Computed values

amorphous-phase InGaZnO4, O atom (bonded to 1 In, 1 Ga and 2 Zn; 3.94 Å from the defect) at interstitial H (charge -1; as a hydroxyl; nearest metals Zn at 2.6 Å, Ga at 2.7 Å, In at 2.7 Å, Zn at 2.8 Å and Ga at 2.8 Å) | HSE06 on r2SCAN geometries (remark: such values missed their lab check; a learned potential made the glass; metals trap two of the electrons, and in HSE06 such forms are almost never as stable as charge +1; the sign means little, as η is near 1) | quadrupole coupling C_Q of ¹⁷O: -2.50 MHz
amorphous In-Ga-Zn oxide (In:Ga:Zn = 1:1:4), O atom (bonded to 4 Zn; 3.66 Å from the defect) at interstitial H (charge +1; as a hydroxyl; nearest metals Zn at 2.3 Å, Zn at 2.4 Å, Zn at 2.5 Å, Zn at 2.6 Å and In at 2.7 Å) | HSE06 on r2SCAN geometries (remark: such values missed their lab check; a learned potential made the glass) | quadrupole coupling C_Q of ¹⁷O: 2.08 MHz